Simulation summary

compound, system, theory, remark, result
gas-phase reaction Pt(CH3)2(cod) + GeH4 → PtH(GeH3)(CH3)2(cod), "cod: 1,5-cyclooctadiene", r2SCAN-D4//ωB97X-D3(BJ), the same calculation in ωB97M-V missed its lab check on activation energies, H(TS) − H(separated reactants) at 298 K on the singlet (S = 0) surface 58.1 kJ mol⁻¹
gas-phase protolysis MoO2(acac)2 + (CH3)3CNH2 → MoO2((CH3)3CNH)(acac) + Hacac, "Hacac: acetylacetone (enol), acac: acetylacetonate", r2SCAN-D4//ωB97X-D3(BJ), the same calculation in ωB97M-V missed its lab check on activation energies; the saddle lies below the separated products, H(TS) − H(separated reactants) at 298 K on the singlet (S = 0) surface 12.6 kJ mol⁻¹
homogeneous gas-phase protolytic reaction between Ta(CH3)(OH)2Cl2 and H2O producing Ta(OH)3Cl2 and CH4, -, PBE0-D3(BJ)//ωB97X-D3(BJ), the same calculation in ωB97M-V missed its lab check on activation energies, H(TS) − H(separated reactants) at 298 K on the singlet (S = 0) surface 12.1 kJ mol⁻¹
the gas-phase abstraction Ta(N(CH3)2)5 + H → Ta(CH3NCH2)(N(CH3)2)4 + H2, -, r2SCAN-D4//ωB97X-D3(BJ), the same calculation in ωB97M-V missed its lab check on activation energies, enthalpy of the doublet transition state relative to the separated reactants at 298 K -22.4 kJ mol⁻¹
the gas-phase ligand exchange CoCl2 + Si2H6 → CoHCl + SiH3SiH2Cl, -, ωB97M-V//ωB97X-D3(BJ), not checked against measurements; the saddle lies below the separated products, "activation enthalpy ΔH‡ at 298 K (quartet pathway, relative to isolated reactants) 55.1 kJ mol⁻¹"
gas-phase silylation WH2Cp2 + Si2Cl6 → WH(SiCl3)Cp2 + SiHCl3, -, ωB97M-V//ωB97X-D3(BJ), "not checked against measurements; part of the path wasn't followed, so the barrier may be higher", H(TS) − H(separated reactants) at 298 K on the singlet (S = 0) surface 73.1 kJ mol⁻¹
gas-phase conversion of SiH2I2 to SiH2ISiHCl2 via silylation by SiH2Cl2 with release of HI, -, ωB97M-V//ωB97X-D3(BJ), not checked against measurements, H(TS) − H(separated reactants) at 298 K on the singlet (S = 0) surface 220.3 kJ mol⁻¹
gas-phase protolysis Rh(C2H4)2Cp + CH3C(O)OH → Rh(CH3C(O)O)(C2H4)2 + CpH, -, r2SCAN-D4//ωB97X-D3(BJ), "the same calculation in ωB97M-V missed its lab check on activation energies; part of the path wasn't followed, so the barrier may be higher", H(TS) − H(separated reactants) at 298 K on the singlet (S = 0) surface 76.5 kJ mol⁻¹